fourth transition state in the aqueous cleavage of the Si-N bond of Si(NH2)(OH)2-N(SiH3)2 (a cluster model of silicon nitride) by HF2⁻, 3 further explicit waters, etchant at 1 mol/L, associative path; at this point: Si-N breaks by B3LYP-D4/C-PCM => Si-N bond distance (bond to the leaving group) 2.576 Å, unsigned wavenumber of the imaginary mode 85 cm^-1
chlorinated monoclinic HfO₂(1̄11) surface at a Cl coverage of 9.2 nm⁻², top Hf atom (originally bonded to 4 O and 3 Cl) carrying 2 H (the surface has 2 Cl fewer), 1.31 nm² cell by r2SCAN+rVV10 (remark: includes the strain of a crowded layer) => q_Bader(Hf) 2.43 e, net Bader charge of all ligands -1.11 e, displacement of the Hf atom toward the vacuum 1.50 Å, minimum Hf-surface bond length 2.01 Å, remaining surface coordination of the Hf atom, ligands excluded 5
EtSH adsorbed on a free monolayer of MoS2, coverage 0.72 per nm², intact by r2SCAN+rVV10 => nearest nonbonded approach of adsorbate H to surface S 2.91 Å
amorphous SiO₂ bearing 4.1 OH groups per square nanometer, O atom (in C2H7OSi; bonded to H and Si; accepting an H bond from O) of the adsorbed product of the step O-SiMe2(NMe2)* + H2O → O-SiMe2(OH)* + HNMe2 (earlier: SiMe2(NMe2)2 binds at O-H and loses NMe2 as HNMe2), coverage 0.69 per nm² by r2SCAN+rVV10 (remark: one small patch, and a learned potential made the glass; the surface is metastable, as it has a lower form; the product may have lower forms) => length of the O–H bond 0.96 Å, length of the O–Si bond 1.67 Å, H···A contact length of the accepted hydrogen bond (D = O) 1.67 Å, height relative to the topmost heavy atom of the surface before adsorption -0.6 Å
AlCl3 adsorbed on diamond(100)-(2×1), with one H on each dimer atom, coverage 0.99 per nm², intact by r2SCAN+rVV10 => energy cost of deforming the surface to its adsorbed geometry 0.01 eV, adsorbate contribution to the deformation energy 0.07 eV, interaction energy between the deformed adsorbate and the deformed surface -0.55 eV, nonlocal correlation contribution to the adsorption energy (dispersion) -0.32 eV, ΔZPVE upon adsorption 0.01 eV, largest harmonic wavenumber of the adsorbed species 605 cm^-1
bare AlN(10-10), band of the rock of CH3 bonded to N (the 3rd highest in wavenumber of 4 such; one mode per cell) at the reacting site after the step SiMe3(NMe2) → SiMe3* + NMe2*, 0.9 nm² cell by rev-vdW-DF2 (remark: the product may have lower forms) => harmonic frequency 1065 cm^-1
gas-phase reaction Ti(nPr)Cl3 → TiCl3 + nPr by a collision-limit estimate on ωB97M-V//PBE0-D3(BJ) (remark: not checked against measurements; unsure, as CCSD(T) disagrees) => log10 of an upper bound on the high-pressure rate constant in s⁻¹ at 200 °C -2.2, log10 of an upper bound on the high-pressure rate constant in s⁻¹ at 300 °C 1.6, log10 of an upper bound on the high-pressure rate constant in s⁻¹ at 400 °C 4.3
amorphous InGaZnO₄ generated with a cooling rate of 3 K/ps, O atom (bonded to 2 In and 2 Zn at 1.85 to 2.41 Å), defect-free, quenched sample 5 by HSE06 on r2SCAN geometries (remark: such values missed their lab check; a learned potential made the glass) => nuclear quadrupole coupling constant C_Q of ¹⁷O 2.58 MHz
SrIrP in P213, r2SCAN structure by LAK + Boltzmann transport with a constant mean free path (remark: the same calculation in r2SCAN missed its lab check) => apparent Hall density at T = 295 K based on the magnitude of the average R_H 0.645 ×10²² cm⁻³, 295 K Hall mobility per nm of MFP 2.55 cm²/(V s)
MFM capacitor at V = 0 (film: Pca21 Hf₀.₅Zr₀.₅O₂ (001), both electrodes: W (110)), 8 cation planes thick, ordered alloy, bcc W strained to fit the film, abrupt single-domain model, polarization counted from cubic fluorite, with 1 O removed for each outermost cation at its top interface, polarized toward the top interface by RPBE on r2SCAN+rVV10 geometries (remark: not checked against measurements; includes any change in the interface's reconstruction) => uncorrected oxygen removal energy at the stoichiometric interface with respect to O₂ at 0 K 4.06 eV per O removed
a-InGaO (In:Ga = 1:5), O atom (bonded to 1 In and 2 Ga; 2.79 Å from the defect) at an O vacancy holding two H (charge 0; as two H on metals; the missing O was bonded to 1 In and 3 Ga; nearest metals Ga at 2.1 Å, Ga at 2.1 Å, In at 2.3 Å, Ga at 2.8 Å and In at 3.5 Å) by r²SCAN (remark: such values missed their lab check; a learned potential made the glass) => nuclear quadrupole coupling constant C_Q of ¹⁷O 5.59 MHz, quadrupole asymmetry parameter η 0.25
Cl-atom loss on electron ionization of gaseous RhClBr₂ (products: RhBr₂⁺ + Cl + 2 e⁻) by CCSD(T)//ωB97X-D3(BJ) (remark: not checked against measurements; a ground state's spin is unsure) => E_th (thermochemical, 0 K) 11.76 eV